Simulation summary

abstraction reaction RuCl4 + H → RuCl3 + HCl in the gas phase by transition-state theory with Eckart tunneling on CCSD(T)//ωB97X-D3(BJ) (remark: not checked against measurements; in ωB97M-V at 300 °C it's limited by collisions, so only an upper bound; a ground state's spin is unsure; needs a change of spin, so may be far slower; a far lower saddle may exist; overstated, as the saddle lies below the reactants; its basis overbinds saddles with such heavy atoms, so the barrier is probably too low) -> common logarithm of the quartet-path rate coefficient (cm³ molec⁻¹ s⁻¹) in the high-pressure limit (HPL) at 100 °C -8.7, common logarithm of the quartet-path rate coefficient (cm³ molec⁻¹ s⁻¹) in the high-pressure limit (HPL) at 200 °C -8.6, common logarithm of the quartet-path rate coefficient (cm³ molec⁻¹ s⁻¹) in the high-pressure limit (HPL) at 300 °C -8.6, common logarithm of the quartet-path rate coefficient (cm³ molec⁻¹ s⁻¹) in the high-pressure limit (HPL) at 400 °C -8.5
Bi8 I1 Ni8 S1 (space group No. 75), at the r2SCAN equilibrium geometry by PBEsol + Boltzmann transport with a constant mean free path (remark: the same calculation in r2SCAN missed its lab check; so anisotropic that a polycrystal's value can lie far from the mean) -> single-band carrier concentration at 295 K from the absolute value of the mean R_H 1.80 ×10²² cm⁻³, Hall mobility at 295 K normalized to a 1 nm mean free path 1.24 cm²/(V s)
initially clean Mo(110) after adsorption of 21.5 H atoms per nm², A = 0.84 nm² per surface cell by r²SCAN+rVV10 (remark: from a provisional projection) -> initial-state average ICOHP of the back bonds to Mo left unbroken, for surface Mo that gains 4 added H neighbors -2.27 eV, mean ICOHP of remaining molybdenum–molybdenum back bonds after the modification at surface Mo attached to 4 added H -1.84 eV
the aqueous cleavage of the Si-H bond of Si(SiH3)(NH2)(OH)-H (a cluster model of silicon with nitrogen) by OH⁻, 3 further explicit waters, etchant at 1 mol/L, associative path by PBE0-D3(BJ)/SMD//B3LYP-D4 (remark: this method missed its lab check) -> ΔG‡(25 °C, largest rise from reactants or any earlier minimum) 49.2 kJ/mol, log10 k (Eyring, per bond, k in s⁻¹, 25 °C, 1 M etchant) 4.2
gaseous InH3(NCMe), name: (acetonitrile)trihydridoindium by ωB97M-V without VV10//ωB97X-D3(BJ) -> permanent dipole moment (PDM) 7.33 D
interstitial N2 in a-InGaZnO with In:Ga:Zn = 3:1:2, void-adjacent site, q = 0 geometry: N2 molecule, no metal bond on one N, d(N–In) = 2.47 Å for the other, E_F = E_CBM, referenced to gas-phase N2 by DD-PBE0 (remark: a learned potential made the glass; not checked against measurements; without dispersion; one site in one model) -> ΔE_f (charge 0) 2.37 eV
aqueous conversion of [TiCl2(H2O)4]²⁺ (octahedral, singlet) to [TiCl2(H2O)5]²⁺ (pentagonal bipyramidal, singlet), balancing H2O in the liquid state by LC-ωPBE-D3(BJ)/SMD//B3LYP-D4 with no outer waters (remark: not checked against measurements) -> ΔG°(25 °C) 30.2 kJ/mol
H at the coincidence interface of Cu(111) with β-Si3N4(0001), most stable site, one solute atom per 0.50 nm², matched at 9:1 surface cells, rotated by 0°, Si3N4 strained by -0.3% and -0.3% by r²SCAN (remark: an idealized interface, with no sites tried inside the Si3N4) -> d_min(H-Si) at the H solute 1.54 Å, d_min(H-Cu) at the H solute 1.70 Å, Bader charge on the H solute atom -0.68 e, V_Vor(H solute) 9.6 Å3
the gas-phase reaction Hf(tBu)(NMe2)3 → Hf(NMe2)3 + tBu by a collision-limit estimate on ωB97M(2)//PBE0-D3(BJ) (remark: not checked against measurements) -> log10(k∞,max/s⁻¹) at 200 °C -11.6, log10(k∞,max/s⁻¹) at 300 °C -6.0, log10(k∞,max/s⁻¹) at 400 °C -2.1
elementary step Ru(PF2)* + * → Ru* + PF2* on Ru(0001) by harmonic transition-state theory on rev-vdW-DF2 (remark: this method missed its lab check on barriers; the saddle has no imaginary mode on a rigid slab) -> log10 k_f(200 °C) in s⁻¹ 7.7, log10 k_f(300 °C) in s⁻¹ 8.5, log10 k_f(400 °C) in s⁻¹ 9.1, log10 of the reverse reaction rate per site in s⁻¹ at unit coverages and 300 °C 7.5
the reactant complex of the gas-phase reaction Mo(cyclo[CH2CHCHCHCHCHCH])(CO)2 + cyclo[NHSiH2NHSiH2] → MoH(cyclo[CH2CHCHCHCHCHCH])(cyclo[NSiH2NHSiH2])(CO)2, singlet; second reactant: a molecular model of a silazane ring of two Si; surface modeled: silicon nitride by PBE0-D3(BJ)//ωB97X-D3(BJ) (remark: not checked against measurements; a structure keeps a stray imaginary mode) -> ΔH_298 with respect to the isolated reactants -124.9 kJ/mol
the gas-phase dissociation GeCl4(NHMe2)⁻ → GeCl3(NHMe2)⁻ (as loosely held pieces) + Cl by ωB97M-V//ωB97X-D3(BJ) (remark: not checked against measurements) -> fragmentation energy at 0 K 1.84 eV